Calculated properties

| formula | symmetry | system | method | remark | result |
|---|---|---|---|---|---|
| Cp adsorbed on Al-terminated θ-CuAl2(001) precovered with 10.9 Al per nm² | - | 1.46 nm² cell | r²SCAN+rVV10//rev-vdW-DF2 | the same calculation in rev-vdW-DF2 missed its lab check on clean surfaces | formation energy (against CH4(g) and H2(g)) 5.55 eV; change in adsorption energy from the clean surface (positive if weaker) -0.20 eV |
| bare Mo(110) vs. amorphous Si₃N₄, NH₂ and NH densities 4.3 and 4.3 nm⁻² | - | initial uptake of Mo(CO)6 after the inhibitor trimethylamine (100 Pa; a layer with a one-molecule gap in each cell wherever it stays), precursor at 10 Pa | transition-state theory on r²SCAN+rVV10 (no better than guessing on published processes) | this method missed its lab check on sticking probabilities; first steps on ideal surfaces, not a film's selectivity; one patch of a glass that a learned potential made; the slab has a lower form; this approach missed its lab check on selectivity; uptake on Mo(110) is rough | log10 of the uptake rate on Mo(110) over that on Si3N4 (150 °C) 11.8; log10 of the uptake rate on Mo(110) over that on Si3N4 (250 °C) 10.3; log10 of the uptake rate on Mo(110) over that on Si3N4 (350 °C) 9.3 |
| gas-phase reaction As(iPr)3 → As(iPr)2 + iPr | - | - | ωB97M-V//PBE0-D3(BJ) | - | bond dissociation enthalpy at 298 K 240.8 kJ/mol; Gibbs energy of reaction at 298 K and 1 bar 179 kJ/mol; Gibbs energy of reaction at 500 K and 1 bar 137 kJ/mol; Gibbs energy of reaction at 700 K and 1 bar 95 kJ/mol |
| CH3CH2CH3 adsorbed on Si-terminated TaSi2(10-12) | - | - | optB88-vdW//rev-vdW-DF2 | the same calculation in rev-vdW-DF2 missed its lab check | adsorption energy (negative if bound) -0.40 eV; formation energy (against CH4(g) and H2(g)) 0.94 eV |
| aqueous cleavage of the Si-O bond of Si(CH3)2-O in the ring Si(CH3)2O(SiH2O)2 (a cluster model of a low-k organosilicate) by HF | - | 3 further explicit waters, etchant at 1 mol/L, associative path | ωB97M-V/SMD//B3LYP-D4 | this method missed its lab check | Gibbs energy barrier at 25 °C (largest rise from the reactants or any minimum reached first) 91.1 kJ/mol; log10 of the Eyring rate per bond in s⁻¹ (25 °C, 1 mol/L of etchant) -3.2; log10 of the second-order Eyring rate constant per bond in L mol⁻¹ s⁻¹ (25 °C, dilute limit) -3.2 |
| free-standing Hf₀.₅Zr₀.₅O₂ slab (parent phase: monoclinic P21/c, orientation: (111), cation layers: 5) | - | Hf and Zr in alternate planes, with 1 HF taken up on each face per 49 Å² cell | r²SCAN on r²SCAN+rVV10 geometries | not checked against measurements; sensitive to the arrangement of H | magnitude of the difference between its faces' vacuum levels 0.02 eV |
| (110) surface of molybdenum carrying 0.9 Cl per nm² on the terrace | - | etch step *Mo + *Cl → MoCl(g) (the Mo is an adatom, and takes Cl from the terrace), 1.12 nm² cell | r²SCAN+rVV10 | - | Mo-Cl distance at the transition state (a bond that the reaction forms) 2.91 Å; Mo-Cl distance at the transition state (a bond that the reaction breaks, shorter of two) 3.24 Å; Mo-Cl distance at the transition state (a bond that the reaction breaks, longer of two) 4.48 Å; lower bound on the transition state's imaginary frequency 76 cm-1 |
| amorphous Ga-Zn-O with Ga:Zn = 5:1 | - | Ga atom (bonded to 4 O; 2.97 Å from the defect) at interstitial H (charge -1; as a hydroxyl; nearest metals Ga at 2.3 Å, Zn at 2.8 Å, Ga at 3.0 Å, Ga at 3.1 Å and Ga at 3.1 Å) | r²SCAN | not checked against measurements; a learned potential made the glass; metals trap two of the electrons, and in HSE06 such forms are almost never as stable as charge +1; without the cell's charged background, about 0.2 eV higher per unit of positive charge; with the core hole its sign may differ | initial-state Ga 1s binding-energy shift (relative to its element's mean in the defect-free film) -0.08 eV; initial-state Ga 1s binding-energy shift (relative to the same atom without the defect) 0.00 eV |
| Ta₃Si | P4₂/n | - | rev-vdW-DF2 | - | highest phonon frequency, without LO-TO splitting 417 cm-1; zero-point energy 0.035 eV/atom; vibrational entropy at 298 K per mole of formula units 129.2 J/(mol K) |
| cobalt aluminide | Pm-3m | self-supporting film (orientation (111), thickness 1.22 nm), 15 atomic layers, both faces Al-terminated, 300 K, current along [10-1] | GGA-PBEsol | not checked against measurements | ballistic conductance per width 8.06 G₀/nm; ballistic conductance per cross-sectional area 0.511 ×10¹⁵ S/m²; ratio to the bulk's ballistic conductance per area 1.17; ratio to the bulk's conductivity (at the same constant relaxation time) 0.967 |
| solid La(diglyme)(hfac)3 | - | molecular crystal, space group P21/c, 4 formula units per primitive cell, hypothetical packing copied from the Pr analogue, an ordered model of a disordered crystal | rev-vdW-DF2 | this method missed its lab check on differences between like compounds; this functional's sublimation energies depend on the pseudopotentials | static sublimation energy (no vibrations) 157.5 kJ/mol; sublimation enthalpy at 298 K (estimated as the static energy minus 2RT) 152.5 kJ/mol; energy to separate the crystal into unrelaxed molecules 173.2 kJ/mol; energy change of a free molecule on relaxing from its shape in the crystal -15.7 kJ/mol |
| the aqueous cleavage of the Ti-O bond of Ti(OH)3-OSi(OH)3 (a cluster model of a silicate of Ti) by HF with H3O⁺ | - | 3 further explicit waters, etchant at 1 mol/L, its parts already together, a path on which the metal first binds the new group | r²SCAN-D4/SMD//B3LYP-D4 | this method missed its lab check; the change with temperature is unreliable; the metal has fewer neighbors than in many solids, so may react far more easily than its film; the metal may hold too few waters; ωB97M-V's barriers on metals are below measured ones; forms with a further bridge, which can be much lower, were left out | log10 of the Eyring rate per bond in s⁻¹ (80 °C, 1 mol/L of preassociated etchant) 8.1 |
| Ru6 adsorbed on NH₂-terminated α-cristobalite SiO₂(101) with 4.9 groups per nm² | - | lowest heaped or upright form | r²SCAN+rVV10 | may include a change of the surface itself; the surface is metastable, as it has a lower form | shortest Ru-Ru distance within the cluster 2.24 Å; shortest distance to a surface N atom 2.21 Å; net Bader charge on the cluster -0.15 e; net Hirshfeld spin moment on the cluster 3.9 μB; adhesion energy against the free cluster frozen in this shape (positive if bound) 3.44 eV |
| gas-phase dissociation Mn(MeCp)(CO)⁺ → Mn(MeCp) + CO⁺ | - | - | ωB97M-V//ωB97X-D3(BJ) | not checked against measurements | dissociation energy at 0 K 8.88 eV |
| monoclinic (P21/c) ZrO2 with La on 3.12% of the cation sites and F on 1.56% of the anion sites | - | stress-free, one quasi-random Zr31LaO63F cell | HSE | not checked against measurements | mean optical permittivity 4.47 |
| amorphous In-Ga-Zn oxide (In:Ga:Zn = 2:1:2) | - | Zn atom (bonded to 3 O; to 4 O without the defect; 3.78 Å from the defect) at an O vacancy holding one H (charge -1; as H on metal; the missing O was bonded to 2 In and 2 Zn; nearest metals Zn at 2.0 Å, In at 2.1 Å, In at 2.3 Å, Zn at 2.4 Å and Ga at 2.7 Å) | r²SCAN | not checked against measurements; a learned potential made the glass; it may ionize in a larger cell; metals trap two of the electrons, and in HSE06 such forms are almost never as stable as charge +1; without the cell's charged background, about 0.2 eV higher per unit of positive charge; with the core hole its sign may differ | initial-state Zn 1s binding-energy shift (relative to its element's mean in the defect-free film) 0.59 eV; initial-state Zn 1s binding-energy shift (relative to the same atom without the defect) 0.75 eV |
| zirconium diboride | P6/mmm | Ni_Zr center | r²SCAN | - | Bader charge of Ni 0.22 e; magnetic moment of Ni 0.0 μB; relaxation volume -2.2 Å³; shortest Ni-B distance 2.12 Å |
| ruthenium aluminide | Pm-3m | Si_Al center | PBEsol on r²SCAN geometries | not checked against measurements | solution energy (against bulk Si and bulk Al) -0.63 eV |
| initially bare Ge(100), with buckled dimers (p(2×2)), after adsorbing 1.6 O per nm² | - | removal of one surface atom as Ge(g), 1.28 nm² cell | HSE06//r²SCAN+rVV10 | not checked against measurements; a rebuilt layer, which a real surface needn't reach; an upper bound | removal energy (at the easiest site found, with any ligands taken from the surface) 4.97 eV |
| reaction Al(C2H5)2(Cp)* → Al(C2H5)(Cp)* + C2H5* on Al-terminated Al3Ti(110) | - | - | harmonic transition-state theory on RPBE//rev-vdW-DF2 | the barrier may be far too high, as the path may not begin at the reactant's lowest pose; the saddle is mainly another motion than the bond's breaking; the reactant is unbound in this method, so this means little | log10 of the forward rate constant in s⁻¹ (200 °C) 9.3; log10 of the forward rate constant in s⁻¹ (300 °C) 10.0; log10 of the forward rate constant in s⁻¹ (400 °C) 10.5 |
| antiparallel bilayer of GaS in AbbA BaaB stacking | - | sites lettered from the bottom, anions in capitals | HSE06 on r²SCAN+rVV10 geometries | not checked against measurements | valence band maximum relative to the vacuum above (at 0.17 of the way from Γ to K) -6.511 eV; share of the valence band maximum on layer 1 from the bottom 50 %; share of the valence band maximum on layer 2 from the bottom 50 %; conduction band minimum relative to the vacuum above (at M) -3.674 eV; share of the conduction band minimum on layer 1 from the bottom 50 %; share of the conduction band minimum on layer 2 from the bottom 50 % |
| In-Ga-Zn oxide (amorphous, 4:1:1 metal atomic ratio) | - | In atom (bonded to 6 O at 2.07 to 2.33 Å), defect-free, quenched sample 3 | r²SCAN | such values missed their lab check, which had only other elements; a learned potential made the glass | quadrupole coupling C_Q of ¹¹⁵In 204 MHz; field-gradient asymmetry η 0.78 |
| reaction SiH₃(OH)(g) → SiH₂(OH)(g) + H(g) | - | - | CCSD(T)//ωB97X-D3(BJ) | not checked against measurements | bond dissociation energy at 0 K 3.95 eV |
| organosilicate glass (SiCOH) with CH3/Si = 2/3 (Si₂₇C₁₈O₄₅H₅₄ model) | - | reaction Si-CH3 + CH3OH → Si-OCH3 + CH4 of one molecule with one Si-CH3 bond, at one 1.83 Å bond picked as typical, with the attacked Si bonded to 3 O and 1 C, and the leaving C to 3 H and 1 Si at angles of 109°, 111° and 112° to the bond | r²SCAN+rVV10 | this method missed its lab check on reaction energies; the glass is a bond-switching model | reaction energy (from the free gas and the empty glass, with the by-product removed to the gas, negative if favourable) -1.29 eV |